compound & symmetry & case & theory & remark & result \\
\hline
zincblende indium phosphide & F4̄3m, No. 216 & Si dopant on an In site paired with a C dopant on a P site, C3v-symmetric defect, net charge 0 & HSE06 at r²SCAN's lattice & further local modes may be missing & Si–C bond length at the defect (64-site supercell, single k-point) 1.898 Å \\
4H-silicon carbide & - & vanadium dopant on a Si site paired with antisite Si on the C sublattice, 4H polytype, charge state +3, point group Cs & PBEsol at r²SCAN's lattice & - & shortest Si–C bond length at the defect 1.772 Å \\